When gaseous CF3COMe (name: 1,1,1-trifluoroacetone) is calculated with binary-encounter-Bethe (BEB) theory on G0W0 levels//ωB97X-D3(BJ) (remark: not checked against measurements), the peak position of the electron-impact ionization cross section is 104 eV.
We ran PBEsol on polar orthorhombic (Pca21) HfO2 with Y on 6.25% of the cation sites and Ta on 6.25% of the cation sites (clamped to the polar phase's (001) plane at 0% biaxial strain, in its own lowest orientation, one quasi-random Hf28Y2Ta2O64 cell) (remark: not checked against measurements) and found that its calculated E_gap (counting any defect levels) is 3.73 eV.
We ran ωB97X-D3(BJ) on gaseous Sn(allyl)Cl3⁺ (doublet, cation of: (allyl)trichlorotin) and found that its center-to-ligand d_min(Sn–C) is 2.308 Å, its longest Sn–C distance from the central atom to a ligand is 3.633 Å, its r(Sn-Cl) (center to ligand) is 2.251 Å, its smallest angle between two Sn–Cl bonds at the same Sn atom is 114 °, its maximum Cl–Sn–Cl valence angle is 115 ° and its smallest Cl-Sn-allyl angle is 86 degrees.
When W–O bond cleavage in WO₂(OH)-OWO₂OH (WO₃ cluster model) by two HF molecules in aqueous solution (explicit solvation by 3 extra waters, 1 molar etchant in preassociated form, bond from metal to entering group formed first) is calculated with ωB97M-V/C-PCM//B3LYP-D4 (remark: this method missed its lab check; the change with temperature is unreliable; the metal has fewer neighbors than in many solids, so may react far more easily than its film; the metal may hold too few waters; ωB97M-V's barriers on metals are below measured ones; forms with a further bridge, which can be much lower, were left out), the lg(k/s⁻¹) per bond from Eyring theory at 80 °C and c(preassociated etchant) = 1 mol/L is 3.0.
When Hf₀.₅Zr₀.₅O₂ in the tetragonal P42/nmc structure with Al replacing 6.25% of the cations and H replacing 3.12% of the anions (unstressed, disorder represented by a single Hf₁₅Zr₁₅Al₂O₆₂H₂ quasirandom cell) is calculated with r2SCAN+rVV10 (remark: the tetragonal cell is distorted, and is tetragonal only on average), the Al effective coordination number is 4.0, the mean bond distance of Al to its bonded neighbours is 1.810 Å, the Hf effective coordination number is 6.3, the mean bond distance of Hf to its bonded neighbours is 2.113 Å, the Zr effective coordination number is 6.7 and the mean bond distance of Zr to its bonded neighbours is 2.145 Å.
When Si3Ge (P-4m2) with Sn on 0.521% of the Si sites (1.9×10²⁰ cm⁻³) (ordered alloy, periodic array of neutral dopants, site beside 2 Si and 2 Ge, at the undoped r2SCAN lattice, site symmetry mm2, no spin-orbit coupling) is calculated with LAK on r2SCAN geometries (remark: not checked against measurements; another form is close in energy, and other methods may prefer it), the number of itinerant carriers in the host bands per dopant is 0.00.
We ran HSE06 on r2SCAN geometries on an O atom (bonded to 3 In and 1 Ga; 3.43 Å from the defect) at an O vacancy holding one H (charge +1; as H on metal; the missing O was bonded to 4 In; nearest metals In at 2.2 Å, In at 2.2 Å, In at 2.5 Å, In at 2.6 Å and Ga at 3.6 Å) in amorphous In-Ga oxide (In:Ga = 2:1) (remark: such values missed their lab check; a learned potential made the glass) and found that its ¹⁷O quadrupole coupling C_Q (eQV_zz/h) is -2.42 MHz.
When the reaction Si-O + NH3 → Si-NH2 + H-O of one molecule with one Si-O bond in Hf₂Si₂O₅N₂ (amorphous) (mean of representative bonds, n = 3) is calculated with r2SCAN+rVV10 (remark: barely checked against measurements; a learned potential made the glass; probably about 0.2 eV too low, to judge by coupled cluster on molecules; the search is unsure in glasses with a metal; a higher saddle may lie on the way; includes the molecule's move from another atom, where it may react more easily; at some sites a higher saddle may lie on the way), the activation energy E_a from the lowest-energy pre-reaction state at the bond is 1.99 eV.
We ran rev-vdW-DF2 on the band of the Si-O stretch of OH bonded to Si (mixed with the motion of the slab's own bonds; the higher in wavenumber of 2 such; one mode per cell) at the reacting site after the step O-H* + SiH3(NiPr2) → O-SiH3* + HNiPr2 on Q³ α-cristobalite SiO₂(101) surface (4.9 SiOH nm⁻²) (lateral cell size 1.6 nm²) (remark: another conformer than in r2SCAN+rVV10; the product may have lower forms) and found that its average length of the bonds undergoing the stretching vibration is 1.631 Å.
When a C atom (in C14H17Ru; bonded to 2 C, and to 3 Ta of the surface) of reacted Ru(EtCp)2 (split into C14H17Ru (on Ta) and H (on Ta)) on bare Ta(110) (coverage 0.81 per nm²) is calculated with r2SCAN ΔSCF on r2SCAN+rVV10 geometries (remark: its lab check passed, but had no case like this; other products may be lower), the BE(C 1s) relative to the Fermi edge with single-line experimental calibration is 283.91 eV.
We ran r²SCAN on one F atom replacing one O atom in amorphous Ga-Zn oxide (Ga:Zn atomic ratio 1:2) (on a threefold-coordinated O site with Ga (1.83, 1.85 Å) and Zn (1.99 Å) neighbors in the pristine host) (remark: a learned potential made the glass; not checked against measurements; one site in one model; includes a lasting rearrangement of the glass) and found that its Fermi level, counted upwards from the conduction band minimum, at which the ion takes two electrons and parts into a neutral O vacancy and a distant ion (charge +1) is 0.58 eV.
We ran HSE06 on Ir at the Ga position in hexagonal gallium nitride (charge +1, spin 1/2, about Cs symmetry, nucleus: N with 1 Ir at 1.97 Å and 3 Ga at 1.98 to 1.99 Å, 1.97 Å from the atom with the most spin) and found that its isotropic ¹⁴N hfcc is 0.44 MHz, its nitrogen-14 anisotropic hyperfine parameter (A∥ − a)/2 is 3.02 MHz, its ¹⁴N NQCC is 2.67 MHz, its quadrupole asymmetry parameter is 0.04, its spin density integrated over the atom's Voronoi cell is 0.054 electrons and its local s-channel spin population (PAW-sphere projection) is 0.001 electrons.
We ran r²SCAN on the 19 O atoms (those within 4 Å of the defect) at an O vacancy with one H 3.9 Å away (charge -1; as H on metal; the missing O was bonded to 1 In, 2 Ga and 1 Zn; the metals nearest to the vacant site are Zn at 1.5 Å, Ga at 1.8 Å, Ga at 2.1 Å, Zn at 2.6 Å and In at 3.6 Å) in a-InGaZnO (In:Ga:Zn = 2:3:1) (remark: not checked against measurements; a learned potential made the glass; metals trap two of the electrons, and in HSE06 such forms are almost never as stable as charge +1; without the cell's charged background, about 0.2 eV higher per unit of positive charge) and found that its mean O 1s binding energy shift in the initial-state approximation, relative to the same atoms without the defect is -0.07 eV.
We ran HSE06 on an O vacancy with 2 N in place of 2 O beside it near the interface of orthorhombic HfO2(100) on amorphous SiO2 (0.7 Å into the orthorhombic HfO2 from interface 1) (remark: one site in one model) and found that its total spin magnetisation in charge state +1 is 1 Bohr magnetons and its Hirshfeld spin on the main spin-bearing atom, N, q = +1 is 0.75 Bohr magnetons.
We ran r2SCAN on r2SCAN+rVV10 geometries on a C atom (bonded to H and 2 C, and to Ga of the surface) of intact adsorbed acetylacetone (enol) on clean β-Ga₂O₃(010) surface (surface concentration Γ = 0.73 nm⁻²) (remark: the surface is metastable, as it has a lower form; at best metastable, as a reacted form is lower; a bond of the surface opens) and found that its C Bader charge (ground state) is -0.20 e, its Q_Bader of C (final state, incl. core-hole charge) is -1.18 e and its core-hole-induced increase in the adsorbate's Bader electron count (overestimates CT) is 0.39.
When a defect pair of Ga at the Al position and Ca at the Al position in corundum (aluminum oxide) (charge 0, spin 1/2, about C1 symmetry, nucleus: Al with 6 O at 1.81 to 2.03 Å, 2.0 Å from the atom with the most spin) is calculated with HSE06 (remark: the isotropic part lacks core polarization), the smallest-magnitude principal value of the ²⁷Al hyperfine tensor is -13.4 MHz, the intermediate-magnitude principal value of the ²⁷Al hyperfine tensor is -14.4 MHz and the largest-magnitude principal value of the ²⁷Al hyperfine tensor is -15.6 MHz.